Simulation summary

compound; symmetry; system; method; result
Ba3SrSn2S8; C2; -; HSE; mean atomic volume 29.9 Å3/atom
Ca2HgNAs; P4/mmm; -; PET-OMAD-S (machine-learned potential); "G_VRH 42.13 GPa; Hill-averaged Young's modulus 104.8 GPa; elastic stiffness coefficient c11 129.4 GPa; elastic stiffness coefficient c12 21.75 GPa; elastic stiffness coefficient c13 44.66 GPa; elastic stiffness coefficient c33 134.5 GPa"
Cs2LiSb; #216; -; optB88-vdW; electron effective mass 0.16 m_e
MnNiPdO6; #149; -; LDA (VWN); maximum local spin moment 2.516 Bohr magnetons
WMo2; #67; on the lattice of NbMo2; LDA; average DOS within approximately ±0.2 eV of the Fermi level 0.602 states/eV per atom
GaAl2P3; I-4m2; +1% biaxial strain in the (001) plane; MS-B86bl; "total energy per atom referenced to zero strain 1.645 meV/atom; mean biaxial stress (tension positive) 1.297 GPa"
Na2InScSeS3; #6; -; GGA-PBEsol; bulk modulus B 50 GPa
Ga2SeTe2; #166; -; rVV10; "average DOS within approximately ±0.2 eV of the Fermi level 0.413 states/eV per atom; G_VRH 9.87 GPa; Hill-averaged Young's modulus 27.44 GPa; elastic stiffness coefficient c11 69.84 GPa; elastic stiffness coefficient c12 39.06 GPa; elastic stiffness coefficient c13 28.53 GPa"